Simulation summary

- beta-SiC, diffusion of interstitial Pd, path: the lowest for long-range travel, charge 0: HSE06 (remark: a rival form or path lies close; not checked against measurements) pressure derivative of the migration barrier, dE_m/dP 2.9 Å^3, dE_m/dε for in-plane biaxial strain, (001) plane (ε > 0 in tension, min. over orientations) -82 meV/%, dE_m/dε for in-plane biaxial strain, (001) plane (ε > 0 in tension, max. over orientations) -43 meV/%, minimum strain derivative of the migration barrier over orientations, uniaxial stress along [110] (tensile strain positive) -171 meV/%, largest (most positive) strain coefficient of the migration energy among orientations, under uniaxial tension along [110] 84 meV/%
- monoclinic HfO2 in P2_1/c, diffusion of interstitial Be, path: the lowest for long-range travel along one line, charge +2: r2SCAN (remark: a rival form or path lies close; not checked against measurements) pressure derivative of the migration barrier, dE_m/dP 3.1 Å^3, strain derivative of the migration barrier for biaxial strain in the (001) plane (tensile positive) 10 meV/%, strain derivative of the migration barrier for uniaxial stress along [100] (tensile strain positive) -27 meV/%
- diamond (C), diffusion of interstitial Hf, path: the lowest for long-range travel, charge 0: HSE06 (remark: a rival form or path lies close; the same calculation in r2SCAN missed its lab check) pressure derivative of the migration barrier, dE_m/dP 1.5 Å^3, dE_m/dε for in-plane biaxial strain, (001) plane (ε > 0 in tension, min. over orientations) -106 meV/%, dE_m/dε for in-plane biaxial strain, (001) plane (ε > 0 in tension, max. over orientations) -22 meV/%, minimum strain derivative of the migration barrier over orientations, uniaxial stress along [110] (tensile strain positive) -483 meV/%, largest (most positive) strain coefficient of the migration energy among orientations, under uniaxial tension along [110] 462 meV/%
- diamond cubic Si in Fd-3m, diffusion of interstitial B, path: the lowest for long-range travel, charge +1: r2SCAN (remark: a rival form or path lies close; this method missed its lab check) pressure derivative of the migration barrier, dE_m/dP 15.8 Å^3, strain derivative of the migration barrier for biaxial strain in the (001) plane (tensile positive) -121 meV/%, minimum strain derivative of the migration barrier over orientations, uniaxial stress along [110] (tensile strain positive) -81 meV/%, largest (most positive) strain coefficient of the migration energy among orientations, under uniaxial tension along [110] -33 meV/%